First-principles data

According to r2SCAN+rVV10, one HF molecule in amorphous Si4O5N2 (at one cell's lowest site, centred 2.57 Å from the nearest atom of the undisturbed glass, closest contact H to O 1.63 Å, at rest) (remark: a learned potential made the glass; for the intact gas, which may also react with the glass) has a total Bader charge of the molecule of -0.04 e, a molecular bond distance d_mol of 0.956 angstrom, a max. glass-atom displacement of 0.08 angstrom and a strain energy E_strain of the host glass of 0.06 eV.